Computed values

Within harmonic transition-state theory on optB88-vdW//rev-vdW-DF2, the reaction CCCHCC* → CCHCC* + C* on Al/Cu-terminated θ-CuAl<sub>2</sub>(101) (remark: the same calculation in rev-vdW-DF2 missed its lab check on barriers; the saddle has no imaginary mode on a rigid slab; the barrier may be too low, as DFT didn't follow the whole path) is found to have a log10 of the forward rate constant in s⁻¹ at 200 °C of -4.1, a log10 of the forward rate constant in s⁻¹ at 300 °C of -1.1 and a log10 of the forward rate constant in s⁻¹ at 400 °C of 1.0.